First-principles data

Task: estimate the r2SCAN meta-GGA result for the point defect H_O (site 2 of 2) in YBiV₂O₈ [No. 119] (with 12.5% hydrogen) (remark: doubtful: differences from other cells or methods may come from unequal k-meshes, smearings or other settings).
Answer: largest on-site spin moment 0.695 μB

Task: estimate the HSE06 hybrid DFT result for the point defect v_Ni× (site 3 of 3) in Ni₇Sn [No. 187] (24-atom simulation cell).
Answer: N(E) within ~0.4 eV of EF 0.297 states/eV per atom, spin polarisation of the electronic states near the Fermi level -11.17 %, net magnetic moment of the simulation cell (spin only) 14.72 μB and largest on-site spin moment 1.070 μB

Task: estimate the rVV10 result for a sheet of TaSe2 [Cmce] (1 layer).
Answer: N(E) within ~0.2 eV of EF 0.858 states/eV per atom

Task: estimate the r2SCAN meta-GGA result for PdAg5 [Cmmm].
Answer: volume 17 Å^3/atom

Q: What does DFT (PBEsol) give for the (100) facet of RbAgHgTe₂ [No. 12] (20.6 Å slab)?
A: The ionization potential (IP) is 3.9 eV.

Task: estimate the r²SCAN+SOC result for the (110) facet of Fr₃Bi [No. 225] (9.9 Å slab) (remark: doubtful: it includes the strain energy of another functional's geometry).
Answer: γ_surf 0.2 J m⁻²

Q: What does HSE03 give for the point defect Cd_Sc (site 2 of 2) in Sc₂TaNbO₈ [No. 3] (sublattice concentration 1/4)?
A: The theoretical largest spacing between adjacent energy levels near the Fermi level is 4.470 eV, the theoretical occupied-unoccupied gap is 0.000 eV, the net magnetic moment of the simulation cell (spin only) is 1 μB and the largest on-site spin moment is 0.197 μB.

Task: estimate the DFT-LDA result for the point defect Te_As in Ga₆N₂P₃As [No. 156] (sublattice concentration 1/4) (remark: doubtful: it includes the strain energy of another functional's geometry).
Answer: substitution energy E_sub 1.0 eV

Q: What does HISS give for a (100) surface slab of MgBiS₂Br (approximately 13 Å thick, indexed in the ordered unit cell, with La on the outermost Bi sites)?
A: The theoretical direct band gap is 2.414 eV.

Q: What does PBEsol+D3 give for the (100) surface of RbSnCl3 [P21/m] (5.5 Å film)?
A: The EA is 2.7 eV.

Task: estimate the r2SCAN meta-GGA result for a (110) surface slab of SrFeN₂ (ca. 9 Å thick, in the ordered crystal's own setting).
Answer: N(E) within ~0.2 eV of EF 0.505 states/eV per atom

Task: estimate the r2SCAN meta-GGA result for the point defect Sr_Ba (10-fold site) in Ba₂CdS₃ [No. 62] (sublattice concentration 1/16).
Answer: substitution energy E_sub 0.3 eV

Task: estimate the BEEF-vdW result for B substituting for Zn in HgZnSe2 [P-4m2] (1 in 8).
Answer: substitution energy E_sub 2.7 eV

Task: estimate the HSE06 hybrid DFT result for the (110) surface of YScIrZn [F-43m] (4.7 Å film).
Answer: E_vac − EF 3.1 eV

Q: What does HSE06 hybrid DFT give for MgAl₂SnAs₄ [No. 121] (remark: doubtful: two programs disagree under PBEsol)?
A: The volume is 25 Å^3/atom.

Task: estimate the HSE06 hybrid DFT result for a neutral Ta-on-Nb antisite (site 2 of 7) in TaNb15 [Cmmm] (32-atom cell, Nb-rich) (remark: doubtful: it includes the strain energy of another functional's geometry).
Answer: formation energy E_f -0.1 eV